First-principles data

At the HSE06@PBE level, KNaPt4Se3S3 (Cm) shows a computed energy gap of 1.7 eV.